Simulation summary

Crystal, Space group, Method, Remark, Result
monoclinic CdClI, #11, r²SCAN+D3(BJ), -, volume per atom 32 Å^3/atom
orthorhombic TaMo₂WSe₈, #25, r²SCAN+rVV10, doubtful: it includes the strain energy of another functional's geometry, excess enthalpy over a mechanical mixture of Pmm2 TaW₃Se₈ and Pmm2 TaMo₃Se₈ -1.177 meV atom⁻¹